First-principles data

r2SCAN predicts that PbSi5N8 in R-3m (+3% biaxial strain in the (0001) plane) has a strain-induced change in total energy of 32.74 meV per atom and a mean in-plane stress σ∥ (positive = tensile) of 17.64 GPa.
CHGNet 0.3.0 (machine-learned potential) predicts that PtPdSi2 in Pmn21 (+1.12% shear strain between [001] and [100]) has a strain-induced change in total energy of 0.099 meV per atom and a τ of 0.267 GPa.
CHGNet 0.3.0+D3(BJ) (machine-learned potential) predicts that 4H-ZnS in P63mc (-1.5% biaxial strain in the (0001) plane) has a strain-induced change in total energy of 4.265 meV per atom and a mean in-plane stress σ∥ (positive = tensile) of -2.192 GPa.
r²SCAN+D3(BJ) gives W4Se7Te in Pm (-1.6% biaxial strain in the (001) plane) a strain-induced change in total energy of 8.090 meV per atom and a mean in-plane stress σ∥ (positive = tensile) of -3.859 GPa.
PET-MAD-S 1.6 (machine-learned potential) gives SnSi3 in P-4m2 (+5.4% shear strain between [100] and [001]) a strain-induced change in total energy of 11.81 meV per atom and a τ of 2.955 GPa.
CHGNet 0.3.0 (machine-learned potential) gives MgCd in P3m1 (+4.5% biaxial strain in the (0001) plane) a strain-induced change in total energy of 10.42 meV per atom and a mean in-plane stress σ∥ (positive = tensile) of 1.568 GPa.
PBE predicts that In2PAs in R3m (+1.2% biaxial strain in the (0001) plane) has a strain-induced change in total energy of 2.772 meV per atom and a mean in-plane stress σ∥ (positive = tensile) of 1.308 GPa.
PBEsol predicts that Co3Fe in C2/m (-2.4% biaxial strain in the (001) plane) (remark: doubtful) has a strain-induced change in total energy of 14.37 meV per atom.
PBE predicts that TiO2 in P3221 (+0.8% biaxial strain in the (0001) plane) has a strain-induced change in total energy of 0.524 meV per atom and a mean in-plane stress σ∥ (positive = tensile) of 0.555 GPa.
PET-OMAD-S (machine-learned potential) gives Sc3AlO6 in Cm (+0.8% uniaxial strain along [010]) a strain-induced change in total energy of 0.618 meV per atom and a uniaxial stress (+ tensile, − compressive) of 2.202 GPa.
SevenNet-0 (machine-learned potential) gives Fe4PtNi3 in C2/m (+1.5% biaxial strain in the (001) plane, other dimensions held) a strain-induced change in total energy of 5.507 meV per atom and a mean in-plane stress σ∥ (positive = tensile) of 4.795 GPa.
PBEsol predicts that NaGeNO in Pca2_1 (+1.5% shear strain between [001] and [010]) has a strain-induced change in total energy of 0.384 meV per atom and a τ of 0.626 GPa.
MACE-MPA-0+D3(BJ) (machine-learned potential) predicts that Zn2SnGeO6 in R3 (-0.75% biaxial strain in the (10-10) plane) has a strain-induced change in total energy of 1.187 meV per atom and a mean in-plane stress σ∥ (positive = tensile) of -2.405 GPa.
SevenNet-l3i5 (machine-learned potential) predicts that a sheet of WMoS4 (+1.5% biaxial strain in its plane) has a strain-induced change in total energy of 6.589 meV per atom and a mean in-plane 2D stress (positive = tensile) of 2.337 N/m.
PBEsol predicts that Sc2In3AlN6 in Pm (+2% uniaxial strain along [100], other dimensions held) has a strain-induced change in total energy of 4.717 meV per atom and a uniaxial stress (+ tensile, − compressive) of 6.751 GPa.
EAM (force field) gives CoNiCu in Imm2 (+2.4% shear strain between [010] and [100]) a strain-induced change in total energy of 2.153 meV per atom and a τ of 2.548 GPa.
PBEsol gives W2MoSi6 in C222 (-1% biaxial strain in the (010) plane) a strain-induced change in total energy of 4.565 meV per atom and a mean in-plane stress σ∥ (positive = tensile) of -5.483 GPa.
CHGNet 0.3.0+D3(BJ) (machine-learned potential) predicts that polar orthorhombic hafnium(IV) oxide in Pca2_1 (+3% uniaxial strain along [100]) has a strain-induced change in total energy of 6.595 meV per atom and a uniaxial stress (+ tensile, − compressive) of 5.653 GPa.
PET-OMat-S (machine-learned potential) predicts that 3C-carborundum (+1% biaxial strain in the (001) plane, other dimensions held) has a strain-induced change in total energy of 3.184 meV per atom and a mean in-plane stress σ∥ (positive = tensile) of 4.780 GPa.
SevenNet-l3i5 (machine-learned potential) gives FePd in P63/mmc (+1% biaxial strain in the (0001) plane) a strain-induced change in total energy of 1.819 meV per atom and a mean in-plane stress σ∥ (positive = tensile) of 2.034 GPa.
PBE gives rhombohedral elemental antimony (-1.2% uniaxial strain along [0001]) a strain-induced change in total energy of 0.626 meV per atom and a uniaxial stress (+ tensile, − compressive) of -0.391 GPa.
LDA predicts that pyrochlore lanthanum dititanate (+1% uniaxial strain along [110]) has a strain-induced change in total energy of 1.009 meV per atom and a uniaxial stress (+ tensile, − compressive) of 2.571 GPa.
PET-OMAD-S (machine-learned potential) gives Hf2NbTa2C5 in Imm2 (+2.25% shear strain between [100] and [001]) a strain-induced change in total energy of 4.395 meV per atom and a τ of 5.496 GPa.
PBE predicts that GaAlAs2 in P3m1 (+4.5% biaxial strain in the (0001) plane) has a strain-induced change in total energy of 40.99 meV per atom and a mean in-plane stress σ∥ (positive = tensile) of 5.682 GPa.